First-principles data

r²SCAN+rVV10 run on La₂BiS₅ (#2) finished: volume = 25 Å³/atom
DFT-HSE06 run on Li₂CoP₄O₁₂ (#62) finished: volume = 12 Å³/atom
r²SCAN+U run on In₂MoO₅ (#14) finished: volume = 12 Å³/atom
r²SCAN+rVV10 run on AgCu₃S₈ (#12) finished: volume = 17 Å³/atom
DFT-r2SCAN run on SrAgNbO₄ (#66) finished: volume = 15 Å³/atom
DFT-r2SCAN run on Ni₃Cu (#139) finished: volume = 11 Å³/atom
DFT-r2SCAN run on YNiAs (#194) finished: volume = 18 Å³/atom
DFT-r2SCAN run on Ni₂GaAl₃As₂ (#156), non-spin-polarized finished: volume = 18 Å³/atom